Computed values

Within r2SCAN+rVV10, Lu2Ir [Pnma] is found to have a crystallographic density D$_{x}$ of 13.52 g/cm^3, a decomposition energy (negative if stable) of 13 meV per atom, an E$_{coh}$ per atom of 6.40 eV atom⁻¹ and an electronic density of states at the Fermi level N(E$_{F}$) of 1.05 per eV per atom.

Within r2SCAN, RhNb$_{2}$Hf$_{2}$ [I4/mmm] is found to have a crystallographic density D$_{x}$ of 11.73 g/cm^3, a decomposition energy (negative if stable) of -18 meV per atom, an E$_{coh}$ per atom of 6.61 eV atom⁻¹ and an electronic density of states at the Fermi level N(E$_{F}$) of 0.94 per eV per atom.